Calculations on MgTi2(PO4)3 (R-3c) with r2SCAN yield a shortest P–O distance of 1.53 Å, a shortest Ti–O distance of 1.90 Å and a shortest Mg–O distance of 2.15 Å. Calculations on Hf4C3O (Cmmm) with r2SCAN yield a shortest Hf–C distance of 2.25 Å and a shortest Hf–O distance of 2.34 Å. Calculations on Y4C5 (Pbam) with r2SCAN yield a NN C–C separation of 1.32 Å and a shortest Y–C distance of 2.41 Å. Calculations on BiInS2 (C2/c) with r2SCAN+rVV10 yield a shortest In–S distance of 2.55 Å and a shortest Bi–S distance of 2.80 Å.